Computed values

Q: What does MS-B86bl give for FeOsBaO₆ (#162)?
A: The total magnetic moment per atom is 0.31 μ_B/atom.

Task: estimate the DFT (PBEsol) result for Ta₂CaKO₆ (#225).
Answer: E_f -2.86 eV atom⁻¹

Q: What does PET-MAD-S 1.6 (machine-learned potential) give for AlGa₅N₃As₃ (#8)?
A: The Debye temperature from elastic constants is 424.0 K.

Q: What does SevenNet-0+D3(BJ) (machine-learned potential) give for Al₃GaP₄ (#25) (+0.75% biaxial strain in the (100) plane)?
A: The ΔE vs. the undeformed cell is 0.902 meV/atom and the mean in-plane stress σ∥ (positive = tensile) is 0.963 GPa.

Q: What does rVV10 give for C₂H₄N₂O₂ (#14) (at 1.5 GPa)?
A: The calculated band gap is 3.33 eV.

Q: What does SevenNet-0 (machine-learned potential) give for TiZr₄Se₅ (#12)?
A: The E_f is -1.11 eV atom⁻¹.

Task: estimate the DFT (PBEsol) result for BiInCsH (#156) (-1% biaxial strain in the (0001) plane).
Answer: atomic volume 31.9 Å3/atom

Q: What does HSE06+D3(BJ) give for Sc₂Cu₂YTe₂O₄ (#139) (on the lattice of YCu2Bi2Te2O4)?
A: The N(E) within ~0.4 eV of EF is 0.101 states/eV per atom.